First-principles data

crystal  space group  system  functional  remark  result  experiment
trigonal AsB4N3  P3m1  under biaxial strain of +1.2% in the (0001) plane  GFN1-xTB (tight binding)  -  energy difference ΔE with respect to the unstrained lattice 4.413 meV per atom; average in-plane stress (tensile positive) 7.707 GPa  -
tetragonal FrNbS4Tl2  I-42m  [110] axis strained by +1.6%, remaining dimensions unchanged  PET-MAD-S 1.6+D3(BJ) (machine-learned potential)  -  energy difference ΔE with respect to the unstrained lattice 0.172 meV per atom; stress along the uniaxial loading direction (positive for tension) 0.357 GPa  -
TiCu2Al  Fm-3m  -  DFT-HSE06  -  formation energy -0.30 eV atom⁻¹  -
TiCr3N4  Pm-3m  -  BEEF-vdW  not the ground state  formation energy -0.70 eV atom⁻¹  -
tetragonal aluminum arsenate (AlAsO4)  I41/amd  -  vdW-DF-cx  -  computed band gap 2.16 eV  -
tetragonal Co2FeGa  P4/mmm  -  DFT-HSE06  -  lowest Γ-point phonon frequency excluding acoustic modes (imaginary reported as negative) 148.5 cm⁻¹  -
orthorhombic NbSiZr  Ima2  -  WC  -  formation energy -0.71 eV atom⁻¹  -
hexagonal CoMo3Rh2  P-6m2  2 GPa  SCAN  -  net spin moment 0.17 μB/atom  -
orthorhombic Al5NP4  Imm2  -  DFT (LDA)  doubtful: it includes the strain energy of another functional's geometry  formation energy -0.72 eV atom⁻¹  -
hexagonal MgPt2  P-62m  -  DFT-r2SCAN  -  ρ0 × λ (∥ c) 14.07 10⁻¹⁶ Ω m²  -
Ag2SnGeBr6  R3  -  TASK  -  effective mass of electrons 0.95 m_e  -
Sc3CuO6  P-1  -1.5% biaxial strain in the (010) plane  DFT-r2SCAN  doubtful  low-frequency dielectric constant 17.4  -
rhombohedral ordered In0.5Al0.5N  R3m  under biaxial strain of +1.5% in the (10-10) plane  DFT-HSE06  -  computed Eg (direct) 1.740 eV  In0.5Al0.5N (alloy, wurtzite, P63mc): optical gap 2.56 eV (film, sputtered on sapphire, degenerate n-type 10^20-10^21 cm-3, Burstein-Moss shifted)
orthorhombic CoPt3Si8  Cmmm  -  DFT-r2SCAN  -  DOS within ~0.4 eV of EF 0.151 states/eV per atom  -
tetragonal Nb2Si2Ta  P4/mbm  -  MS2  -  formation energy -0.58 eV atom⁻¹  -
rhombohedral ordered Ga0.5Al0.5N  R3m  -  DFT-HSE06  -  computed band gap 4.08 eV  -
orthorhombic Au3PS4  Pmn21  -  DFT-r2SCAN  doubtful: it relaxed to a cell whose proportions differ from the given one's by over 8%  effective mass of electrons 1.26 m_e  -
SnMoTe4  Pmmn  -  rVV10  -  formation energy 0.01 eV atom⁻¹  -
tetragonal copper indium diselenide (CuInSe2)  P-4m2  under biaxial strain of +3% in the (001) plane, other dimensions fixed  DFT-HSE06  -  computed band gap 0.49 eV  CuInSe2 (phase not stated): band gap 1.06 eV (single crystal, 1.5 K, A exciton energy plus 17 meV binding energy, p-type, photoluminescence)
orthorhombic BiTeZn  Pmn21  -  DFT (LDA)  -  average volume per atom 25.9 Å³/atom  -
Ni2AuIn3  Cmmm  -  DFT-HSE06  -  DOS within ~0.2 eV of EF 0.373 states/eV per atom  -
monoclinic NOSb  Cc  -  DFT-PBEsol  -  lowest Γ-point phonon frequency excluding acoustic modes (imaginary reported as negative) 129.3 cm⁻¹  -
tetragonal Al2GaTa  I4/mmm  -  DFT-PBEsol  -  formation energy -0.32 eV atom⁻¹  -
tetragonal Au3Ga2Zn  P4/mmm  at the lattice parameters of Ir3ZnGa2  N12  -  computed band gap 0.00 eV  -